Task: estimate the HSE result for P_O (next to 2 Ta) in cubic Ca2Ta2O7 (calcium tantalum oxide) [Fd-3m, No. 227] (1-in-28 replacement).
Answer: length of lattice vector a 10.54 angstrom, average distance from the dopant site to its 2 nearest neighbors 2.381 angstrom and per-atom volume change ΔV/V0 3.139 %

Task: estimate the r²SCAN result for Cu_Co (site 5 of 6) in trigonal Co-Pd-Ni compound Co6PdNi [P3m1, No. 156] (4.17% Cu substitution).
Answer: length of lattice vector a 2.532 angstrom, c lattice constant 16.36 angstrom, average distance from the dopant site to its 12 nearest neighbors 2.509 angstrom and per-atom volume change ΔV/V0 0.390 %

Task: estimate the r²SCAN result for hexagonal close-packed Al.
Answer: length of lattice vector a 2.820 angstrom and c lattice constant 4.637 angstrom

Task: estimate the GGA-PBEsol result for Cl_S in tetragonal GdSF [P4/nmm, No. 129] (1-in-8 replacement).
Answer: length of lattice vector a 3.802 angstrom, c lattice constant 6.813 angstrom, average distance from the dopant site to its 13 nearest neighbors 3.058 angstrom and per-atom volume change ΔV/V0 0.641 %